BaSr2Sn3O9 in P-3m1, trigonal by rigid-ion Morse (force field) (remark: doubtful: the cell and its end members may not have kept one structure) → enthalpy of mixing ΔH_mix from the Pm-3m end members BaSnO3 and SrSnO3 1.406 meV per atom
BeZnSe2 in P3m1, trigonal, Br replacing Se (Br_Se) (next to 3 Be and 1 Zn), 1 in 18 by HSE06 → calculated largest energy gap near the Fermi level 2.778 eV, calculated HOMO-LUMO energy gap ΔE_HL 0.000 eV, highest spin moment of any atom 0.048 Bohr magnetons